tetragonal Cu$_2$Sn (space group P4/nmm) | r2SCAN meta-GGA | formation energy: 0.04 eV per atom
orthorhombic Al$_{10}$Si$_2$O$_{19}$ (space group Cmc2$_1$) | r2SCAN meta-GGA | formation energy: -3.17 eV per atom
CrFe3 (space group Cmmm) | r2SCAN meta-GGA | formation energy: 0.12 eV per atom
orthorhombic Ba$_2$Ga$_5$Ge (space group Cmcm) | r2SCAN meta-GGA | formation energy: -0.49 eV per atom